BiAlTeCl4 (I-4) by r2SCAN meta-GGA => refractive indices for light polarised (across c) 1.993, refractive indices for light polarised (along c) 1.976
CsZn2BO3Cl2 (R32, #155) by r2SCAN meta-GGA => vibrational free energy (50 K) 64 meV/atom, vibrational free energy (100 K) 59 meV/atom, vibrational free energy (200 K) 41 meV/atom, vibrational free energy (298 K) 14 meV/atom, vibrational free energy (600 K) -103 meV/atom, vibrational free energy (1000 K) -313 meV/atom
BaCN2 (R-3c), holes by HSE06 + SOC => Seebeck coefficient at 600 K (doping 1e+18 per cm³) 773 μV/K, Seebeck coefficient at 600 K (doping 1e+19 per cm³) 575 μV/K, Seebeck coefficient at 600 K (doping 1e+20 per cm³) 377 μV/K, Seebeck coefficient at 600 K (doping 1e+21 per cm³) 182 μV/K
Sc3BiS6 (P2_1/m, #11) by r²SCAN + SOC => undoped Seebeck coefficient (900 K) 474 μV/K